First-principles data

At the rev-vdW-DF2 level, Sc2Ge2S5 (space group P-3m1) shows a volume of 20.7 Å³/atom.
At the PBEsol level, the (010) facet of Sn2PbSi (space group P2_1/m) (t_film = 6.7 Å) shows a surface energy of 0.55 J/m2.
At the HSE06 level, a thin film exposing the (110) face of copper(I) chloride (t ≈ 9 Å, outermost Cl atoms replaced with I) shows an ionization potential of 5.43 eV.
At the PBE+D3(BJ) level, Se substituting for Br in Au2BrI (space group Amm2) (1 in 8) shows a density of states within about 0.4 eV of the Fermi level of 0.235 states/eV per atom.
At the r2SCAN+D3(BJ) level, a neutral sulfur vacancy (next to 3 Ti) in TiSnS2Te2 (space group P3m1) (supercell of 24 atoms) shows a mean outward shift of the defect site's first shell of neighbours of 0.408 Å and a largest shift of a host atom of 0.415 Å.
According to LDA, a chlorine-on-sulfur substitution (site 1 of 3) in zinc sulfide (space group R3m) (site fraction 1/12) has a lattice constant a of 3.771 Å, a lattice constant c of 27.64 Å, a mean distance from the doped site to its 4 nearest neighbours of 2.477 Å and a change in volume per atom of 2.322 %.
At the HSE03 level, Sn substituting for As in KHgAs (space group P63/mmc) (5.56% Sn) (remark: doubtful) shows a net spin moment of the cell of 1 μB.
According to optB88-vdW, the (010) surface of Al4PAs2Sb (space group Cm) (10.2 Å film) has an ionization potential of 5.27 eV.